Simulation summary

| Crystal | System | Theory | Remark | Result |
|---|---|---|---|---|
| MgIr$_2$/ZnO (000-1) interface | - | DFT (r2SCAN) | - | interface energy -0.07 J/m² |
| I4/mmm NbGa3(101) on R-3m RbSmS2(0001) | - | r2SCAN+rVV10 | this method failed a lab check: work of separation | work of separation 0.27 J/m² |
| O_i at the WSi$_2$(110)/Si(001) interface | incorporated dose: 1.12x10^14 at/cm2 | DFT (r2SCAN) | another sort of site lies lower; an idealized interface; this method failed its lab check | electron barrier 0.61 eV; hole barrier 0.17 eV |
| P21/c XeF4(100) on F-43m BN(110) | - | r2SCAN+rVV10 with HSE06 band edges | - | valence offset (film less substrate) -0.40 eV; conduction offset (film less substrate) -1.54 eV |